According to PET-OMAD-S (machine-learned potential), the (110) face of SrCaOsH6 (strontium calcium osmium hydride) [F-43m, No. 216] (7.8 Å thin film) has a surface energy σ of 0.7 J/m^2.
According to GGA-PBE, the (0001) face of LiFe6Ge4 (lithium iron germanide) [R-3m, No. 166] (6.4 Å thin film) (remark: doubtful: it includes the strain energy of another functional's geometry) has a surface energy σ of 1.3 J/m^2.
According to EAM (force field), the (110) surface of TiW6 [C2/m] (13.0 Å film) has a surface energy σ of 2.7 J/m^2.
At the GGA-PBEsol level, the (10-10) face of Sn2PbS3 (tin lead sulfide) [P-3m1, No. 164] (7.2 Å thin film) (remark: doubtful: it includes the strain energy of another functional's geometry) shows a surface energy σ of 0.5 J/m^2.
According to MACE-MPA-0 (machine-learned potential), the (001) surface of B20 MnSi [P213] (4.5 Å film) has a surface energy σ of 1.8 J/m^2.
At the PET-MAD-S 1.6 (machine-learned potential) level, the (010) surface of Al2B2N3P [Cm] (4.0 Å film) shows a surface energy σ of 1.3 J/m^2.
At the PBE+D3(BJ) level, the (010) face of ordered AlP0.2As0.6Sb0.2 [Imm2, No. 44] (4.1 Å thin film) (remark: doubtful: it includes the strain energy of another functional's geometry) shows a surface energy σ of 0.8 J/m^2.
At the r²SCAN level, the (11-20) face of ordered In0.4Ga0.2Al0.4P [R3m, No. 160] (4.0 Å thin film) shows a surface energy σ of 0.7 J/m^2.
According to PET-OMat-S (machine-learned potential), the (110) surface of alpha-CsCl [Pm-3m] (5.7 Å film) has a surface energy σ of 0.1 J/m^2.
According to LDA, the (001) face of B20 CoSi [P2_13, No. 198] (13.3 Å thin film) (remark: doubtful: it includes the strain energy of another functional's geometry) has a surface energy σ of 2.4 J/m^2.
Experimentally, HfC (phase not stated) has a mean surface energy of 2.13 J/m² (1723 K, multiphase equilibrium). At the GGA-PBEsol level, the (110) face of NaCl-type HfC (13.0 Å thin film) shows a surface energy σ of 3.9 J/m^2.
At the r²SCAN level, the (11-20) face of Pt2NiCuAl5 intermetallic [P3m1, No. 156] (8.1 Å thin film) (remark: doubtful: it includes the strain energy of another functional's geometry) shows a surface energy σ of 1.4 J/m^2.
At the PET-OMAD-S+D3(BJ) (machine-learned potential) level, the (11-20) face of InGaAlP3 (indium gallium aluminum phosphide) [P3m1, No. 156] (8.0 Å thin film) shows a surface energy σ of 1.1 J/m^2.
According to GGA-PBEsol, the (110) face of MnRh intermetallic [Pm-3m, No. 221] (8.5 Å thin film) has a surface energy σ of 2.3 J/m^2.
At the PBE+D3(BJ) level, the (010) surface of BiSb3Se3Te3 [Cm] (8.3 Å film) (remark: doubtful: it includes the strain energy of another functional's geometry) shows a surface energy σ of 0.6 J/m^2.
At the r²SCAN level, the (11-20) surface of Sn2Si3C2Ge3 [R3m] (5.6 Å film) (remark: doubtful: it includes the strain energy of another functional's geometry) shows a surface energy σ of 0.6 J/m^2.
At the EAM (force field) level, the (11-20) face of W2Ag intermetallic [P-3m1, No. 164] (6.9 Å thin film) shows a surface energy σ of 1.7 J/m^2.
According to rVV10, the (11-20) surface of MgZrN2 [R-3m] (9.7 Å film) (remark: doubtful: it includes the strain energy of another functional's geometry) has a surface energy σ of 2.6 J/m^2.
At the RPBE level, the (100) face of ordered Sn0.5Ge0.5O2 [I-4m2, No. 119] (7.8 Å thin film) (remark: doubtful: it includes the strain energy of another functional's geometry) shows a surface energy σ of 0.5 J/m^2.
According to GGA-PBEsol, the (101) face of KFe2As2 (potassium iron arsenide) [I4/mmm, No. 139] (7.1 Å thin film) has a surface energy σ of 1.0 J/m^2.
According to PET-OMAD-S (machine-learned potential), the (001) face of WMo2Si6 (tungsten molybdenum silicide) [C222, No. 21] (13.2 Å thin film) has a surface energy σ of 1.8 J/m^2.
At the GGA-PBE level, the (10-10) face of 211 MAX phase AlV2C (10.1 Å thin film) shows a surface energy σ of 3.1 J/m^2.
According to LDA, the (11-20) face of RhGe (rhodium germanide) [P6_3mc, No. 186] (5.6 Å thin film) (remark: doubtful: it includes the strain energy of another functional's geometry) has a surface energy σ of 0.7 J/m^2.
According to r²SCAN, the (11-20) surface of Ga5P3As2 [R3m] (7.9 Å film) has a surface energy σ of 0.8 J/m^2.
When SiO2 (phase not stated) is measured, the mean surface energy is 0.2577 J/m² (powder, filler surface in air, sum of dispersion and polar components, gravimetric wetting measurement). At the r²SCAN level, the (100) surface of stishovite (SiO2) [P42/mnm] (6.3 Å film) (remark: doubtful: it includes the strain energy of another functional's geometry) shows a surface energy σ of 1.4 J/m^2.
According to GGA-PBEsol, the (110) surface of HfWFe2 [P4/mmm] (4.2 Å film) (remark: doubtful) has a surface energy σ of 2.3 J/m^2.
As measured, Nb (Im-3m) has a mean surface energy of 2.1 J/m² (high temperature, near melting point). At the r²SCAN level, the (111) face of Nb [Im-3m, No. 229] (7.6 Å thin film) (remark: doubtful: it includes the strain energy of another functional's geometry) shows a surface energy σ of 2.5 J/m^2.
According to PET-OMat-S (machine-learned potential), the (110) face of ordered Sn0.5Ge0.5Sb [I-42d, No. 122] (5.7 Å thin film) has a surface energy σ of 0.1 J/m^2.
At the PET-MAD-S 1.6 (machine-learned potential) level, the (100) surface of Cu2Zn [C2/m] (11.8 Å film) shows a surface energy σ of 1.6 J/m^2.
At the PET-MAD-S 1.6 (machine-learned potential) level, the (010) face of orthorhombic PtSi [Pnma, No. 62] (5.4 Å thin film) shows a surface energy σ of 1.6 J/m^2.
According to PET-OMat-S (machine-learned potential), the (001) face of IrCoSi2 (iridium cobalt silicide) [P2_1, No. 4] (4.6 Å thin film) has a surface energy σ of 1.5 J/m^2.
According to GGA-PBEsol, the (100) face of MoSi2-type CuHf2 (7.8 Å thin film) has a surface energy σ of 2.3 J/m^2.